silanol-terminated SiO2(101) in the α-cristobalite structure, α_OH = 4.9 OH/nm² (single silanols only), reaction O-TaCl4* + NH3 → O-TaCl3(NH2)* + HCl (co-reactant's ligand exchange; following O-H* + TaCl5 → O-TaCl4* + HCl; the grafted Ta is bonded to one O and one OH of the surface), slab model with a 1.63 nm² lateral cell | ωB97M-V//r2SCAN+rVV10 (remark: r2SCAN+rVV10 missed its lab check on barriers) | barrier height referenced to the adsorbed state 1.64 eV | E_TS − E(separated reactants) 0.16 eV | backward barrier from the adsorbed products 0.04 eV | overall energy barrier including desorption (largest rise from any state to a later one) 1.90 eV
(111)-oriented silicon in which every top surface atom carries one H atom, etch step (*Si)GeHCl2 + HCl(g) → *SiH + GeHCl3(g) (HCl breaking the last Ge-Si back bond), simulation box with 1.15 nm² in-plane area | RPBE//r2SCAN+rVV10 (remark: r2SCAN+rVV10 missed its lab check on barriers) | E_act (adsorbed reactants → TS) 2.07 eV | energy of the transition state with respect to the infinitely separated reactants 2.10 eV | backward barrier from the surface-bound products 2.41 eV